Computed values

## orthorhombic ZrTi2Co2Si3 (Cmcm, orthorhombic)
AM05 results
remark: doubtful: it includes the strain energy of another functional's geometry
mixing energy relative to Zr3Co2Si3 and Ti3Co2Si3 in the Cmcm structure: 8.080 meV atom⁻¹